Task: estimate the PBEsol result for a (110)-oriented surface of beta-magnesium silicide (t$_{film}$ = 8.9 Å).
Answer: electron affinity 3.4 eV

Q: What does HSE06 give for a (100)-oriented surface of cristobalite silica (P4$_{1}$2$_{1}$2, #92) (t$_{film}$ = 5.0 Å)?
A: The electron affinity is 2.4 eV.
When SiO2 (amorphous) is measured, the electron affinity is 0.9 eV (300 K, approximate).

Q: What does LDA give for a (11-20)-oriented surface of ordered In$_{0.5}$Al$_{0.5}$Sb (R3m, #160) (t$_{film}$ = 9.0 Å)?
A: The electron affinity is 4.2 eV.

Task: estimate the r2SCAN+D3(BJ) result for an atomically thin sheet of BiTeI (bismuth telluroiodide) (P3m1, #156) (1-layer slab) (remark: doubtful).
Answer: electron affinity 4.3 eV